Computed values

amorphous InGaZnO4 (cooled at 3 K/ps), O atom (bonded to 1 In and 4 Zn; 3.52 Å from the defect) at an O vacancy (charge 0; the missing O was bonded to 2 In and 1 Zn; nearest metals Zn at 1.6 Å, In at 1.9 Å, In at 1.9 Å, Ga at 3.3 Å and Zn at 3.6 Å) / HSE06 on r²SCAN geometries (remark: such values missed their lab check; a learned potential made the glass) / ¹⁷O NMR quadrupolar coupling parameter C_Q: -2.53 MHz
AlN(0001) fully covered by NH₂ and NH₃ in a 3:1 ratio, one per top Al site, butylphosphonic acid adsorbed, 1.00 nm² slab cell, gas phase at 10 Pa / transition-state theory on rev-vdW-DF2//r²SCAN+rVV10 (remark: not checked against measurements; the polar slab has an unscreened field) / log10 θeq of the intact molecule at 250 °C, neglecting reactions: -7.3
trimolybdenum silicide (Mo₃Si) [Pm3̄n, no. 223], randomly placed Si vacancies, 3.1 defects per 100 lattice sites, i.e. 12% of the Si sublattice, static lattice, directionally averaged / r²SCAN + Kubo-Greenwood on PBEsol geometries (remark: not checked against measurements; the extrapolation to zero broadening is over 20% unsure) / residual electrical resistivity: 27.5 uOhm cm / residual resistivity per unit defect concentration: 8.8 μΩ cm per % of sites
α-cristobalite SiO2(101) with 4.9 single silanols per nm², Zn atom (in C2H7HfO3Zn; bonded to 2 O and C) of the adsorbed product of the step Hf-O-H* + ZnEt2 → Hf-O-ZnEt* + C2H6 (earlier: HfCl4 binds at O-H and loses Cl as HCl, then H2O replaces the grafted group's Cl with OH, releasing HCl (three times)), coverage 0.61 per nm² / r²SCAN ΔSCF on r²SCAN+rVV10 geometries (remark: not checked against measurements; the product may have lower forms) / core-level Zn 2p3/2 binding-energy shift (relative to Zn bonded to 2 C in gaseous ZnEt2): -0.28 eV / initial-state part of the Zn 2p3/2 shift (relative to Zn bonded to 2 C in gaseous ZnEt2): 0.18 eV / final-state (screening) part of the Zn 2p3/2 shift (relative to Zn bonded to 2 C in gaseous ZnEt2): -0.46 eV
clean C54-TiSi₂(001) slab, C atom (bonded to 2 O and C, and to Si of the surface) of intact adsorbed CF3COOH, coverage = 0.64/nm2 / r²SCAN ΔSCF on r²SCAN+rVV10 geometries (remark: not checked against measurements; the thin slab distorts; the surface is metastable, as it has a lower form) / C 1s XPS chemical shift vs. C bonded to 2 O and C in CF₃COOH vapor with the adsorbate-free substrate's work function added: -4.92 eV / initial-state term of ΔEB(C 1s) relative to C bonded to 2 O and C in gaseous CF₃COOH (adsorbate-free work function φ added to the surface EB): -1.24 eV / core-hole screening contribution to the C 1s XPS shift from C coordinated to 2 O and C in CF₃COOH vapor with the pre-adsorption surface work function added: -3.68 eV
wurtzite AlN with Gd on 33.3% of the cation sites, (0001) film at -1% biaxial strain, one quasi-random Al32Gd16N48 cell / HSE06 on r²SCAN+rVV10 geometries (remark: this method missed its lab check; 4f levels left out) / calculated band gap (counting any defect levels): 3.72 eV
H loss from cyclo[C(CCH₃)CCHCHCH]* to the surface, giving cyclo[C(CCH₃)CCCHCH]* + H*, on Ni/Si-terminated NiSi(111) / optB88-vdW//rev-vdW-DF2 (remark: the same calculation in rev-vdW-DF2 missed its lab check) / Ea from the adsorbed reactant: 0.79 eV
gas-phase dissociative electron attachment e⁻ + Hf(iPr)(OMe)3 → Hf(iPr)(OMe)2 + OCH3⁻ / B2GP-PLYP-D3(BJ)//ωB97X-D3(BJ) (remark: not checked against measurements) / Eth (thermochemical, 0 K): 3.99 eV
elementary step SiHF₃* + * → SiF₃* + H* on Ru(0001) / harmonic transition-state theory on RPBE//rev-vdW-DF2 (remark: it probably has a faster way to split; no saddle was found on the path; the reactant is unbound in this method, so this means little) / log10 of the forward rate coefficient in s⁻¹ at 200 °C: 13.0 / log10 of the forward rate coefficient in s⁻¹ at 300 °C: 13.1 / log10 of the forward rate coefficient in s⁻¹ at 400 °C: 13.1
RuH(PF₃)₂ adsorbate on RuAl(100), Al-terminated / rev-vdW-DF2 / minimum bond length from adsorbed-species ruthenium to surface aluminum: 2.52 Å / shortest bond from adsorbate Ru to surface Ru: 3.04 Å / minimum bond length from adsorbed-species phosphorus to surface aluminum: 2.96 Å / minimum bond length from adsorbed-species hydrogen to surface aluminum: 1.82 Å / Ru-P bond length of the adsorbed species: 2.19 Å / largest F-P bond length inside the adsorbate: 1.62 Å
bare AlN(112̄0), reaction Mg (adatom) + Al (top layer) → Mg (top layer) + Al (adatom) (incorporation of an adatom), 1.07 nm² surface cell / rev-vdW-DF2//r²SCAN+rVV10 (remark: not checked against measurements) / ΔE_inc (negative if favourable): 0.57 eV
CCCCC* dissociation to CCC* + C2* over the Ru/Si-terminated CsCl-type RuSi(110) slab / harmonic transition-state theory on r²SCAN+rVV10//rev-vdW-DF2 (remark: the same calculation in rev-vdW-DF2 missed its lab check on barriers; the surface itself rearranges) / log10 of the forward rate coefficient in s⁻¹ at 200 °C: -4.3 / log10 of the forward rate coefficient in s⁻¹ at 300 °C: -1.4 / log10 of the forward rate coefficient in s⁻¹ at 400 °C: 0.6 / common logarithm of the rate constant of the back reaction in s⁻¹ per site, at 300 °C and unit coverages: 1.5